BeZnS2(1 0 0) in Pna2_1, #33, 6.2 Å film / r2SCAN / EA 2.83 eV
SrNi4O8 in R-3m, Si substituting for O (site 1 of 2), 1 in 16 / PBEsol / unit-cell edge length a 5.643 Å / length of lattice vector c 17.89 Å / mean dopant-site bond length (CN = 3) 1.656 Å / per-atom volume change ΔV/V_0 1.495 %
MoCo2 in Cmcm, (001) surface, 10.2 Å film / WC / net magnetic moment μ 0.29 μB/atom
La3RuSn, film, in (010) orientation,, about 7 Å thick (on the ordered crystal's own axes) / LDA / workfunction 2.53 eV
GaAl2N2P in P1, Sc substituting for Al (site 3 of 4), 1 in 8 / HSE06 (remark: doubtful: it includes the strain energy of another functional's geometry) / ΔE_sub -1.50 eV
NiZn2O4 in Imma, #74, Cu_Zn (6-fold site), 1 in 8 / PBEsol+DMFT / maximum PM-phase persistent d-shell moment 1.673 μB / largest instantaneous d-shell moment m_inst 1.760 μB
orthorhombic Cu2MnGeS4, H_i⁰, 32-atom cell / vdW-DF / computed largest gap near E_F 0.418 eV / computed occupied-unoccupied gap 0.418 eV; vs experiment: undoped Cu2MnGeS4 (Pmn21): band gap 2.21 eV
ordered Hf0.5Ti0.5O2 in P2_1, #4, Hf_Ti⁰, 24-atom cell, from the pure elements / SevenNet-l3i5 (machine-learned potential) / formation energy -1.67 eV